Computed values

We ran r2SCAN on Ge at the Σ13 (320) symmetric tilt grain boundary about [001] in fcc Cu (one solute atom per 0.69 nm²) (remark: this method missed its lab check) and found that its segregation energy from a substitutional site in bulk Cu (negative if bound) (most stable site) is -0.26 eV.